transition-state theory with Eckart tunneling on PBE0-D3(BJ)//ωB97X-D3(BJ) gives vapor-phase BCl3 addition to CrO2Cl2 producing CrO(BCl2O)Cl3 (remark: not checked against measurements; part of the path wasn't followed, so the barrier may be higher; may be far slower at low pressure) a log₁₀ of the second-order rate constant (cm³ molecule⁻¹ s⁻¹) in the infinite-pressure limit at 100 °C of -22.7, a log₁₀ of the second-order rate constant (cm³ molecule⁻¹ s⁻¹) in the infinite-pressure limit at 200 °C of -21.1, a log₁₀ of the second-order rate constant (cm³ molecule⁻¹ s⁻¹) in the infinite-pressure limit at 300 °C of -20.1 and a log₁₀ of the second-order rate constant (cm³ molecule⁻¹ s⁻¹) in the infinite-pressure limit at 400 °C of -19.3.

transition-state theory with Eckart tunneling on ωB97M-V//ωB97X-D3(BJ) gives the gas-phase protolysis Mo((CH3)3CN)2(N(CH3)2)2 + CH3CH(CH3)OH → Mo(CH3CH(CH3)O)((CH3)3CN)2(N(CH3)2) + HN(CH3)2 (remark: this method missed its lab check on rates) a log₁₀ of the second-order rate constant (cm³ molecule⁻¹ s⁻¹) in the infinite-pressure limit at 100 °C of -18.2, a log₁₀ of the second-order rate constant (cm³ molecule⁻¹ s⁻¹) in the infinite-pressure limit at 200 °C of -18.0, a log₁₀ of the second-order rate constant (cm³ molecule⁻¹ s⁻¹) in the infinite-pressure limit at 300 °C of -17.9 and a log₁₀ of the second-order rate constant (cm³ molecule⁻¹ s⁻¹) in the infinite-pressure limit at 400 °C of -17.8.

transition-state theory with Eckart tunneling on PBE0-D3(BJ)//ωB97X-D3(BJ) predicts that gas-phase protolytic ligand exchange between AlH(CH3)2 and HN(CH3)2 forming Al(N(CH3)2)(CH3)2 and H2 (remark: the same calculation in ωB97M-V missed its lab check on rates) has a log₁₀ of the second-order rate constant (cm³ molecule⁻¹ s⁻¹) in the infinite-pressure limit at 100 °C of -13.0, a log₁₀ of the second-order rate constant (cm³ molecule⁻¹ s⁻¹) in the infinite-pressure limit at 200 °C of -13.4, a log₁₀ of the second-order rate constant (cm³ molecule⁻¹ s⁻¹) in the infinite-pressure limit at 300 °C of -13.5 and a log₁₀ of the second-order rate constant (cm³ molecule⁻¹ s⁻¹) in the infinite-pressure limit at 400 °C of -13.6.

transition-state theory with Eckart tunneling on PBE0-D3(BJ)//ωB97X-D3(BJ) gives the homogeneous gas-phase protolytic reaction between SiCl2F2 and HF producing SiClF3 and HCl (remark: the same calculation in ωB97M-V missed its lab check on rates) a log₁₀ of the second-order rate constant (cm³ molecule⁻¹ s⁻¹) in the infinite-pressure limit at 100 °C of -27.1, a log₁₀ of the second-order rate constant (cm³ molecule⁻¹ s⁻¹) in the infinite-pressure limit at 200 °C of -24.1, a log₁₀ of the second-order rate constant (cm³ molecule⁻¹ s⁻¹) in the infinite-pressure limit at 300 °C of -22.1 and a log₁₀ of the second-order rate constant (cm³ molecule⁻¹ s⁻¹) in the infinite-pressure limit at 400 °C of -20.7.